Computed values

Compound	Symmetry	System	Functional	Remark	Result
(100)-oriented Hf2WGa2 surface	P4/mbm	film thickness 13.8 Å	r²SCAN+rVV10	doubtful: it includes the strain energy of another functional's geometry	surface energy 2.87 J/m2
In2NAs	Pmc21	neutral In vacancy (site 1 of 2), 32-atom cell, from the pure elements	optPBE-vdW	doubtful: it includes the strain energy of another functional's geometry	formation energy 2.76 eV
Sn6Ge2Te3Se5	I4/mmm	-	r²SCAN+SOC	doubtful: it includes the strain energy of another functional's geometry	formation energy -0.25 eV/atom
Sc4C3	I-43d	Sb substituting for C, 1 in 12	r²SCAN	-	substitution energy 2.52 eV
1T-tantalum(IV) sulfide	-	titanium replacing tantalum (Ti_Ta), 1/9 substitution	r²SCAN+D3(BJ)	-	lattice constant a 3.367 Å; lattice constant c 5.905 Å; mean distance from the doped site to its 6 nearest neighbours 2.439 Å; change in volume per atom -0.052 %
BeCdSnPbAs4	I-4	-	r²SCAN	-	density 6.020 g/cm³; mean distance to the nearest neighbour 2.421 Å; lattice constant a 5.977 Å; lattice constant c 11.54 Å; mean distance from Sn to its 4 nearest neighbours 2.632 Å; mean distance from Pb to its 4 nearest neighbours 2.726 Å
Nb2Ru	I4/mmm	-	LDA	doubtful: it includes the strain energy of another functional's geometry	formation energy -0.14 eV/atom
W4Mn3Cr5Ge2Si2	Fmm2	-	PBEsol	-	volume 12.5 Å³/atom